Simulation summary

gas-phase dissociation Sn(OMe)⁺ → Sn + OCH3⁺ (rearranged)
functional: ωB97M-V//ωB97X-D3(BJ)
remark: not checked against measurements; an atom's spin-orbit lowering may be too small
dissociation energy at 0 K: 3.85 eV

Hf0.5Zr0.5O2/SiO2 bilayer on (001) silicon, O atom (bonded to 1 Zr at 2.01 Å and 2 Hf at 2.05 to 2.21 Å; 4.6 Å into the amorphous Hf0.5Zr0.5O2 from the SiO2/Hf0.5Zr0.5O2 interface nearest the channel's upper face) in a stack
functional: HSE06 ΔSCF
remark: atoms' shifts narrowly missed their lab check; one small model of the interface; a final state kept from drawing electrons into an empty level; includes this model's interface dipole
core-level O 1s binding-energy shift (relative to the mean line inside the amorphous SiO2 on the channel's upper face): -1.10 eV

Si, C interstitial next to the O interstitial (C(i)–O(i)), charge +1, spin 1/2, about Cs symmetry, nucleus: Si with 1 O at 1.77 Å, 1 C at 1.82 Å and 3 Si at 2.32 to 2.59 Å, 1.82 Å from the atom with the most spin, mean of 2 alike
functional: DFT-HSE06
remark: sensitive to the k-mesh; rough, as it's sensitive to the k-mesh; the isotropic part lacks core polarization
principal ²⁹Si hyperfine value (smallest in size): 38.2 MHz
principal ²⁹Si hyperfine value (middle in size): 39.9 MHz
principal ²⁹Si hyperfine value (largest in size): 41.8 MHz

a-HfO2 with an OH site density of 6.7 sites/nm², reaction O-H* + HfCp(NMe2)3 → O-Hf(C5H5)(NMe2)2* + HNMe2 (HfCp(NMe2)3 = (cyclopentadienyl)tris(dimethylamido)hafnium) at a full inhibitor layer of trichloro(propyl)silane (bound by Si(nPr)Cl3 + H* → SiC3H7Cl2* + HCl; 2.5 per nm²), 1.19 nm² periodic slab, gas held at 10 Pa
functional: transition-state theory on optB88-vdW//r2SCAN+rVV10
remark: not checked against measurements; a higher saddle may lie on the way; a spectator ligand has slipped on or left its metal; an unconfirmed saddle; one patch of a glass that a learned potential made; with estimated vibrations
log10 of the net rate per site in s⁻¹, ignoring competing reactions (150 °C): -26.6
log10 of the net rate per site in s⁻¹, ignoring competing reactions (250 °C): -22.9
log10 of the net rate per site in s⁻¹, ignoring competing reactions (350 °C): -20.4